First-principles data

## trigonal S5TeTi3 (space group P31m, No. 157)
rSCAN results
remark: doubtful: it includes the strain energy of another functional's geometry
formation energy: -1.4 eV per atom

## SrRu2O6 (space group P-31m)
RPA@r2SCAN results
formation energy: -1.4 eV per atom

## monoclinic NPY10 (space group P2/m, No. 10)
vdW-DF3-opt2 results
formation energy: -0.5 eV per atom

## hexagonal AsLa2Ni2P (space group P-6m2, No. 187)
LAK results
formation energy: -1.1 eV per atom